Calculated properties

[r2SCAN] hydrogen interstitial (H_i) in a-In-Mg-Zn-O with In:Mg:Zn = 3:1:2 (remark: a learned potential made the glass; not checked against measurements; leaves out levels buried in the valence band; some of its traps are shallow in r2SCAN, and may ionise in a larger cell): site-to-site standard deviation of the filled KS defect state, q = -1, hydroxyl plus two trapped electrons = 0.25 eV
[HSE06] α-Al₂O₃, Taᵢ, charge -1, spin 1, about C1 symmetry, nucleus: Ta with 5 O at 2.14 to 2.23 Å and 2 Al at 2.34 Å, part of the defect and with the most spin (remark: this charge is never the stable one; the ground state is unsure): ∫(ρ↑ − ρ↓) dV over the atom's Voronoi cell = 1.227 electrons, s-projected spin magnetization within the atom's PAW sphere = 0.198 electrons, p-orbital spin population in the atom's PAW sphere = 0.004 electrons, integrated d spin density inside the atomic PAW sphere = 1.141 electrons, f-electron spin density integrated over the atomic PAW sphere = 0.001 electrons
[r2SCAN on r2SCAN+rVV10 geometries] bare Ru(0001), C atom (bonded to 2 H, N and C) of intact adsorbed (3-aminopropyl)triethoxysilane, coverage 0.63 per nm²: ground-state Bader charge of C = 0.32 e, Bader charge of C with the core hole (hole charge included) = -0.78 e, Bader electron gain ΔN of the adsorbate in response to core ionization (overestimates the transferred charge) = 0.48
[PBEsol ΔSCF on r2SCAN+rVV10 geometries] OH/NH-terminated β-Si₃N₄(0001) with 6.0 OH nm⁻² and 6.0 NH nm⁻², Cl atom (bonded to Si; accepting 2 H bonds from O) of intact adsorbed Si2Cl6, areal coverage of 0.67 per square nanometer (remark: not checked against measurements; the surface is metastable, as it has a lower form; partly dissociated, with a bond stretched by over 18%; a bond of the surface opens): Cl 2p3/2 XPS chemical shift referenced to the Cl atom bonded to Si in the free Si₂Cl₆ molecule = -2.57 eV
[HSE06] BN [F-43m], Zn on B's site, net spin 1 μB at charge 0 and 0 μB at charge -1 (remark: such values missed their lab check): emission linewidth at 0 K for electron capture by the 0 charge state = 0.52 eV
[a mean-field microkinetic model on RPBE//rev-vdW-DF2 (worse than guessing on published processes)] Mo-on-Mo(110) thermal ALD (Mo(C5H5)2H2 → O₂ → NH₃), doses: 10 Pa for 2 s then 100 Pa for 10 s then 100 Pa for 10 s, with 5 s purges (remark: this model missed its lab check; the precursor already loosens a ligand as it lands; the model has no sink for the precursor's carbon, so any that stays limits growth; saturation is unsure, as dense layers rebuild the surface; no growth of Mo, with solid Mo4O11 favoured; that may be false, as this functional puts deposition too far uphill): net growth per cycle of molybdenum at a deposition temperature of 100 °C = 0.00 atoms/nm²
[r2SCAN] a-Ga-Zn-O (cation ratio Ga:Zn = 2:1), O atom (bonded to 1 Ga and 2 Zn; 3.06 Å from the defect) at an O vacancy holding one H (charge +1; as H on metal; the missing O was bonded to 2 Ga and 1 Zn; nearest metals Ga at 1.9 Å, Zn at 2.0 Å, Ga at 2.5 Å, Ga at 2.5 Å and Zn at 3.5 Å) (remark: not checked against measurements; a learned potential made the glass; includes a lasting rearrangement of the glass; without the cell's charged background, about 0.2 eV higher per unit of positive charge; with the core hole its sign may differ): O 1s BE shift (initial state only) vs. mean O BE of the defect-free film = -0.33 eV, O 1s binding energy shift in the initial-state approximation, relative to the same atom without the defect = 0.29 eV
[r2SCAN with semicore states] amorphous In-Ga-Zn oxide (In:Ga:Zn = 1:4:1), Zn atom (bonded to 4 O at 1.88 to 2.10 Å), defect-free, quenched sample 3 (remark: such values missed their lab check; a learned potential made the glass): ⁶⁷Zn quadrupolar coupling constant C_Q = 23.5 MHz
[r2SCAN ΔSCF] 4H-SiC, S_C-V_C pair, 4H polytype, charge 0, on the C site with 4 Si at 1.88 to 1.90 Å, atom: C with 4 Si at 1.86 to 2.20 Å, 3.0 Å from the defect (remark: such values missed their lab check): C 1s BE shift referenced to the same crystallographic site in the pristine host = -0.51 eV, C 1s binding energy minus its site-averaged value in the defect-free lattice = -0.48 eV, initial-state contribution to the C 1s core-level shift relative to the same site in the perfect crystal = -0.19 eV, final-state relaxation contribution to the C 1s BE shift from the perfect-lattice value at the same site = -0.32 eV
[r2SCAN ΔSCF on r2SCAN+rVV10 geometries] hydroxyl-covered monoclinic ZrO₂(-111) with a bridging OH density of 4.5 × 10¹⁴ cm⁻², Zr atom (in C7H12NZr; bonded to H, N and 5 C, and to 2 O of the surface) of the adsorbed product of the step O-Zr(C5H5)(NMe2)2* → O-ZrH(C5H5)(NMe2)* + MeN=CH2 (earlier: ZrCp(NMe2)3 binds at O-H and loses NMe2 as HNMe2), areal coverage of 0.75 per square nanometer (remark: not checked against measurements; the product may have lower forms; less sure for a transition metal in a compound): core-electron binding-energy shift, Zr 3d5/2, relative to Zr bonded to 3 N and 5 C in ZrCp(NMe2)3 gas = -0.03 eV, initial-state part of the Zr 3d5/2 shift (relative to Zr bonded to 3 N and 5 C in gaseous ZrCp(NMe2)3) = 0.85 eV, final-state (screening) part of the Zr 3d5/2 shift (relative to Zr bonded to 3 N and 5 C in gaseous ZrCp(NMe2)3) = -0.88 eV
[PBE0-D3(BJ)//ωB97X-D3(BJ)] gaseous Hf(NHMe)(NMe2)3, name: tris(dimethylamido)(methylamido)hafnium (remark: not checked against measurements; the ion is at best metastable): EA (adiabatic) = -0.67 eV, first VDE of the corresponding monoanion = 0.35 eV
[HSE06 on r2SCAN geometries] an extra Co atom in amorphous Sc2O3, charge 0, mean over cells (remark: not checked against measurements; a learned potential made the glass; a lower path may be missing): Em (10 Å, from lowest-energy site) = 1.85 eV
[rev-vdW-DF2] MeOH adsorbed on bare tetragonal W2N(001), of the β-Mo2N type, non-dissociative adsorption, θ = 0.68 nm⁻² (remark: the surface is metastable, as it has a lower form): shortest O_ads–W_surf bond distance = 2.22 Å
[rev-vdW-DF2] CH₃CH(CH₃)NCHCNCH(CH₃)CH₃* → CH₃CH(CH₃)NCHCNC(CH₃)CH₃* + H* on Co/Si-terminated CoSi₂(110) (remark: not checked against measurements): energy of reaction with all species adsorbed separately = 0.36 eV
[r2SCAN] Si in the fcc-Cu Σ9(111)/(-1-15)[1-10] asymmetric tilt GB, solute swapped for a Cu atom 0.3 Å from the plane of the boundary, one per 1.00 nm² of boundary area (remark: this method missed its lab check): E_seg vs. substitutional solute in bulk Cu (E_seg < 0: segregation favored) = -0.18 eV
[RPBE] Ni [No. 225], substitutional Sn on the Ni site at the 1/2⟨110⟩ edge dislocation, 1/2⟨110⟩(111) slip system, dislocation line along ⟨112⟩, one defect every 8.7 Å along the dislocation: bulk value of the shortest Sn bond length = 2.59 Å, Lowdin charge of Sn, bulk = -0.65 e, Hirshfeld moment on the Sn atom in the bulk crystal = 0.05 μB